First-principles data

crystal, theory, segregation energy with respect to a bulk site [eV], change in electron Schottky barrier height [eV]
"sample 11 of the contact of amorphous Ti0.50Si0.50 on silicon with Si replaced by As at plane 5, site 1 (4 Si neighbours)", "HSE06 (VASP, unrelaxed, k points: 2)", -0.24, -0.747